First-principles data

Compound; Symmetry; Functional; Theoretical band gap [eV]
triclinic InGa2AlO6; P-1; r2SCAN; 3.04
monoclinic PbI2Cl2; C2/c; HSE06; 2.00